rhombohedral LaMgCu₄Al₂ (R-3m, rhombohedral) | r2SCAN meta-GGA | interband ε2 (0.5 eV) 77 | interband ε2 (0.75 eV) 43 | interband ε2 (1 eV) 30 | interband ε2 (1.25 eV) 21 | interband ε2 (1.5 eV) 14 | interband ε2 (2 eV) 12